Simulation summary

Crystal  Symmetry  Functional  Remark  Result
Ba2Mo2F11  P32  r2SCAN+U shifted to the HSE06 gap  -  calculated excess of the optical onset over the energy gap 0.01 eV; E_onset (direct absorption, α = 10/μm) 6.13 eV; α at 589 nm (direct transitions only) 0.00 per μm; photovoltaic efficiency limit of a 0.5 μm film from direct optical transitions 6.8 %
YCo6Zn6  Immm  r²SCAN  -  resistivity × MFP, worst axis 24.3 ×10⁻¹⁶ Ω m²; degree of spin polarization of the current 77 %
Al3 Pt2  No. 164  r²SCAN  -  resistivity × MFP, worst axis 28.7 ×10⁻¹⁶ Ω m²
Zn3O(SO4)2 (zinc oxysulfate)  No. 63  r2SCAN+SOC  -  electronic band gap at the r2SCAN+SOC level 4.17 eV
La3Fe2Pd2Ge4  Immm  r²SCAN  -  lanthanum 5d occupation number per atom 2.0; occupied La 5d band center relative to the Fermi level -2.51 eV; lanthanum 4f occupation number per atom 0.2; occupied La 4f band center relative to the Fermi level -1.71 eV; iron 3d occupation number per atom 6.7; occupied Fe 3d band center relative to the Fermi level -2.64 eV
WNiP2  P63/mmc  r²SCAN  -  unscreened Drude plasma energy 3.49 eV; unscreened plasma energy (minimum over polarisation directions) 3.41 eV; lowest plasmon energy ħω_pl 22.41 eV; solar absorptance of an opaque sample 50 %; visible transmittance T_vis at a film thickness of 10 nm 25 %; hyperbolic spectral bandwidth Δ(ħω) 0.00 eV
HfZr2As3  Immm  r²SCAN  -  Fermi-level density of states 0.46 per eV per atom
B1 Ir2 Mg1 Ni1  No. 123  r²SCAN  -  nickel 3d occupation number per atom 8.8; occupied Ni 3d band center relative to the Fermi level -2.10 eV; iridium 5d occupation number per atom 8.1; occupied Ir 5d band center relative to the Fermi level -2.91 eV; boron 2p occupation number per atom 2.8; occupied B 2p band center relative to the Fermi level -5.19 eV
C6H8CuN6O8  No. 14  r2SCAN+rVV10  -  copper 3d occupation number per atom 9.2; normalized first moment of the occupied Cu 3d projected density of states about the VBM -1.90 eV; carbon 2p occupation number per atom 2.1; normalized first moment of the occupied C 2p projected density of states about the VBM -5.91 eV; oxygen 2p occupation number per atom 4.6; normalized first moment of the occupied O 2p projected density of states about the VBM -3.79 eV
Ac2 Nb1 O6 V1  No. 148  r2SCAN+U shifted to the HSE06 gap  -  n_∞ 2.44; optical dielectric constant 5.93; refractive index at a wavelength of 589 nm 2.67; long-wavelength birefringence 0.010; optical anisotropy Δn (589 nm) 0.153; E_onset (direct absorption, α = 1/μm) 1.90 eV
Mg3 N6 Ti2 V1  No. 2  r²SCAN  -  electron effective mass at 17° from [1−1−1] 1.2 m0; electron effective mass at 18° from [101] 3.3 m0; conduction-band effective mass at 24° to the b direction 6.0 m0
Ag1 Pt5 Sc4  No. 123  r²SCAN  -  bulk modulus K 155 GPa
Br8 K1 Sn2 V1  No. 2  r2SCAN+U+rVV10  -  enthalpy of formation -1.1 eV per atom
As1 Au1 F6  No. 15  r²SCAN  elastically unstable  elastic constant C44 2.4 GPa; elastic constant C55 5.0 GPa; elastic constant C66 -0.5 GPa; elastic constant C15 -1.6 GPa; elastic constant C25 -1.6 GPa; elastic constant C35 -5.3 GPa
La1 Ni1 Pt1 Sn2  No. 11  r²SCAN  -  L* 75; a* value 0.00; CIE b* 9; CIELAB chroma C* 9
Br8 H2 Os1 Tl1  No. 12  r2SCAN+rVV10  -  normalized first moment of the occupied H 1s projected density of states about the VBM -5.55 eV; bromine 4p occupation number per atom 5.2; normalized first moment of the occupied Br 4p projected density of states about the VBM -2.25 eV